| formula | case | method | remark | core-level Hf 4f7/2 binding energy (from the vacuum level of the adsorbate-free surface, calibrated to one measured line) [eV] |
|---|---|---|---|---|
| fluorinated monoclinic HfO$_{2}$($\bar{1}$11) with a surface F density of 18.3 × 10¹⁴ cm⁻² | surface Hf atom (bonded to 3 O and 4 F, and to F of the adsorbate; 2.1 Å below the adsorbate-free surface's top heavy atom) beside intact adsorbed ClF3, coverage 0.76 × 10¹⁴ cm⁻² | r2SCAN ΔSCF on r2SCAN+rVV10 geometries | its lab check passed, but had no case like this; the surface is metastable, as it has a lower form; partly dissociated, with a bond stretched by over 18%; its calibration, in a metal, may not carry over; a bond of the surface opens; less sure for a transition metal in a compound | 24.81 |